Calculated properties

## film of hexagonal BN(0001) on CdCl2(0001)
r2SCAN+rVV10 results
work of interfacial separation: 0.258 J m⁻²
shortest interfacial contact distance: 3.38 Å
interface dipole barrier: -0.0352 eV

## film of In(101) on K3Sb(0001)
r2SCAN+rVV10 results
remark: this method failed a lab check: work of separation
work of interfacial separation: 0.801 J m⁻²